Calculated properties

r²SCAN+rVV10 run on calcium titanate (010) (Pnma) covered by calcium cyanamide (01-12) (R-3m) finished: work of separation (WoS) = 1.16 J m⁻², shortest film–substrate distance = 2.21 Å, dipole potential step across the interface = -1.10 eV
r²SCAN+rVV10 run on CuAu(101) coating on rock salt-structured lithium chloride (110) (remark: this method failed a lab check: a work of adhesion's change between two substrates) finished: interfacial cleavage energy = 0.52 J m⁻², work of adhesion (capped at twice the metal surface energy) = 0.52 J m⁻², wetting angle = 129 °
r²SCAN+rVV10 run on cadmium(0001) coating on alumina(11−20) (corundum type) (remark: this method failed a lab check: a work of adhesion's change between two substrates) finished: interfacial cleavage energy = 0.59 J m⁻², work of adhesion (capped at twice the metal surface energy) = 0.59 J m⁻², wetting angle = 74 °
r²SCAN+rVV10 run on zinc germanium arsenide (100) (I-42d) covered by zinc tin arsenide (100) (I-42d), fit 3 finished: interfacial separation energy per unit area = 1.91 J m⁻², shortest cross-interface distance d_min = 2.42 Å, potential energy step across the interfacial dipole layer = -0.22 eV
r²SCAN+rVV10 run on Sr4P2O(101) (I4/mmm) covered by HZO(110) (P-1) [baddeleyite (110)] finished: work of separation (WoS) = 1.49 J m⁻², shortest film–substrate distance = 1.98 Å, dipole potential step across the interface = 1.64 eV
r²SCAN+rVV10 run on tungsten diselenide (0001) (P63/mmc) covered by Ga4GeO8(20-1) (C2/m) finished: work of separation (WoS) = 0.25 J m⁻², shortest film–substrate distance = 3.02 Å, dipole potential step across the interface = 0.82 eV
r²SCAN+rVV10 run on CuBSe2(101) (I-42d) covered by scandium diboride (10-11) (P6/mmm) (remark: this method failed a lab check: work of separation) finished: work of separation (WoS) = 2.01 J m⁻²
r²SCAN+rVV10 run on I4/m Nb5Te4(110) on P42/mnm TiO2(100) (remark: this method failed a lab check: work of separation) finished: work of separation (WoS) = 0.56 J m⁻²